Calculated properties

According to r2SCAN, neutral Mg on the Ga site (6-fold site) in Ga$_8$Ni$_6$Mg (space group R-3, rhombohedral) (supercell of 30 atoms) has an average outward displacement of the defect's nearest neighbors of 0.075 Å and a maximum host-atom displacement Δr$_{max}$ of 0.078 Å.